K4NaAlO4 (space group I222) (site: K) was studied in r²SCAN+U ΔSCF estimate, where its estimated depth of Eu²⁺'s 5d level below the conduction band equals 0.49 eV.
Within r²SCAN+U ΔSCF estimate, KBr (potassium bromide) (space group No. 131) is found to have an estimated depth of Eu²⁺'s 5d level below the conduction band of 2.01 eV.
Within r²SCAN+U, at the ground state's structure, Ca₂PN₃ (space group No. 64) is found to have an estimated depth of Eu²⁺'s 5d level below the conduction band of 0.31 eV.
Within r²SCAN+U, at the ground state's structure, CaCN2 (space group R-3m) is found to have an estimated depth of Eu²⁺'s 5d level below the conduction band of 0.52 eV.
inverse perovskite LiSrF₃ was studied in r²SCAN+U, at the ground state's structure, where its estimated depth of Eu²⁺'s 5d level below the conduction band equals 1.00 eV.
Within r²SCAN+U, at the ground state's structure, kalsilite (KAlSiO4) (space group P63) is found to have an estimated depth of Eu²⁺'s 5d level below the conduction band of 0.41 eV.
Within r²SCAN+U, at the ground state's structure, KCaP (space group P4/nmm) is found to have an estimated depth of Eu²⁺'s 5d level below the conduction band of 0.28 eV.
CsBaF3 (space group Pnma) was studied in r²SCAN+U, at the ground state's structure, where its estimated depth of Eu²⁺'s 5d level below the conduction band equals -0.22 eV.
K2NaAlO3 (space group C2/m) was studied in r²SCAN+U, at the ground state's structure, where its estimated depth of Eu²⁺'s 5d level below the conduction band equals 0.15 eV.
Within r²SCAN+U, at the ground state's structure, PbCl2-type BaBrCl (space group No. 62) is found to have an estimated depth of Eu²⁺'s 5d level below the conduction band of 0.56 eV.
Within r²SCAN+U, at the ground state's structure, BaCaSiS₄ (space group No. 62) is found to have an estimated depth of Eu²⁺'s 5d level below the conduction band of 0.65 eV.
Within r²SCAN+U ΔSCF estimate, K₂SiH₃Br (space group No. 160) (site: K2) is found to have an estimated depth of Eu²⁺'s 5d level below the conduction band of 1.25 eV.
SrAl2S4 (space group Cccm) was studied in r²SCAN+U, at the ground state's structure, where its estimated depth of Eu²⁺'s 5d level below the conduction band equals 1.08 eV.
Within r²SCAN+U ΔSCF estimate, NaLiCaI₄ (sodium lithium calcium iodide) (space group No. 10) is found to have an estimated depth of Eu²⁺'s 5d level below the conduction band of 1.17 eV.